Calculated properties

LDA predicts that BiMoAs (C2/m) (remark: without LO-TO splitting) has a top zone-centre optical mode of 277 1/cm.
r2SCAN gives ScSi (Pnma) (remark: without LO-TO splitting) a top zone-centre optical mode of 399 1/cm.
r2SCAN predicts that ZnMg<sub>2</sub>O<sub>3</sub> (Cc) (+1.2% (001) biaxial strain) (remark: without LO-TO splitting) has a top zone-centre optical mode of 546 1/cm.
PBEsol gives GaAl2P2N (Imm2) (remark: without LO-TO splitting) a top zone-centre optical mode of 527 1/cm.
PBEsol predicts that Sr3Fe2PbO9 (P-3m1) (remark: doubtful: it relaxed to a cell whose proportions differ from the given one's by over 8%; without LO-TO splitting) has a top zone-centre optical mode of 654 1/cm.
PBEsol gives AlNiFeTi (F-43m) (+3% (001) biaxial strain) (remark: without LO-TO splitting) a top zone-centre optical mode of 367 1/cm.
HSE06 gives Ta2VNi (P4/mmm) (remark: without LO-TO splitting) a top zone-centre optical mode of 283 1/cm.
PET-OMat-S+D3(BJ) (machine-learned potential) gives In<sub>3</sub>PAs<sub>2</sub> (Pmm2) (remark: without LO-TO splitting) a top zone-centre optical mode of 315 1/cm.
MACE-MPA-0 (machine-learned potential) predicts that Pd<sub>3</sub>RhSc<sub>4</sub> (P4/mmm) (remark: without LO-TO splitting) has a top zone-centre optical mode of 229 1/cm.
r2SCAN predicts that AlGa<sub>2</sub>P<sub>2</sub>Sb (I-4m2) (pressurized to 3 GPa) (remark: without LO-TO splitting) has a top zone-centre optical mode of 436 1/cm.
r2SCAN predicts that Rh<sub>2</sub>LaSi<sub>2</sub>P (I4/mmm) (remark: without LO-TO splitting) has a top zone-centre optical mode of 446 1/cm.
HSE06 predicts that Sn<sub>2</sub>SiC (P3m1) (+2% axial strain along [0001] at fixed cross-section) (remark: without LO-TO splitting) has a top zone-centre optical mode of 537 1/cm.
r2SCAN gives InZr<sub>5</sub> (Cmmm) (remark: without LO-TO splitting) a top zone-centre optical mode of 186 1/cm.
r2SCAN gives wurtzite-derived Mg<sub>2</sub>PN<sub>3</sub> (+1% (100) biaxial strain) (remark: without LO-TO splitting) a top zone-centre optical mode of 997 1/cm.
r2SCAN predicts that RuZr<sub>5</sub> (Cmmm) (remark: without LO-TO splitting) has a top zone-centre optical mode of 202 1/cm.
PBEsol gives PdTi<sub>2</sub>N (R-3m) (remark: without LO-TO splitting) a top zone-centre optical mode of 613 1/cm.